Calculations on CoPt2Ni in R-3m with DFT-r2SCAN yield a length of lattice vector a of 2.693 Å, a unit-cell parameter c of 25.59 Å, a theoretical density of 15.74 g/cm³, a mean nearest-neighbour (NN) spacing of 2.639 Å and a shortest interatomic contact of 2.638 Å.